rhombohedral Bi2Te3 in R-3m, no. 166, Fe in an interstitial position (Fe_{i}) by hybrid DFT (HSE06) -> shortest Fe–Te bond length, q = +2 2.85 Å, shortest Fe–Te bond length, q = +1 2.84 Å